Calculations on ordered PbS₀.₂₅Se₀.₇₅ in Pmm2, orthorhombic with rev-vdW-DF2 yield an average volume per atom of 28.7 Å³ per atom.